DFT results

[DFT-PBEsol] orthorhombic MnVO4 [Cmmm, No. 65], (100) slab, 12.6 Å thick: workfunction = 6.27 eV
[revPBE] orthorhombic PtNiGeSi [Pmc21, No. 26], (010) slab, 6.0 Å thick: workfunction = 4.43 eV
[DFT-PBEsol] orthorhombic TiVO4 [Cmmm, No. 65], (010) slab, 13.0 Å thick: workfunction = 5.35 eV
[DFT-PBE] rhombohedral CoPd [R-3m, No. 166], (11-20) slab, 8.0 Å thick: workfunction = 4.56 eV
[DFT-PBE] hexagonal TiPdGe [P-62m, No. 189], (10-10) slab, 3.8 Å thick: workfunction = 4.54 eV
[DFT-HSE06] BiSbTe3, Si_Bi in a sheet, 25% Si doping (remark: doubtful): workfunction = 5.23 eV
[AM05] Ni2InSb [Pmn21], (100) surface, 7.6 Å film: workfunction = 4.26 eV
[DFT-PBE] SnSeTe, I substituting for Se in a sheet, 8.33% I (remark: doubtful): workfunction = 5.24 eV
[DFT-PBEsol] orthorhombic PbSi2Ge3 [Imm2, No. 44], (010) slab, 6.1 Å thick: workfunction = 4.78 eV
[DFT-r2SCAN] orthorhombic Ru2CoAl3 [Cmmm, No. 65], (100) slab, 6.2 Å thick: workfunction = 4.77 eV
[PBE+D3] rhombohedral CuHFCl [R3m, No. 160], isolated sheet, 3-layer (remark: doubtful): workfunction = 8.82 eV
[DFT-PBE] NbNiAl2 [I-4m2], (100) surface, 3.8 Å film: workfunction = 3.92 eV
[optB88-vdW] HfSn3Te8, isolated sheet (remark: doubtful): workfunction = 5.37 eV
[DFT-r2SCAN] IrPd2NiSi2 [P3m1], (11-20) surface, 5.9 Å film: workfunction = 4.82 eV
[WC] NiCu [P4/nmm], (001) surface, 7.0 Å film: workfunction = 4.54 eV
[DFT-PBEsol] orthorhombic AuCuSn8 [C222, No. 21], (010) slab, 17.4 Å thick: workfunction = 4.07 eV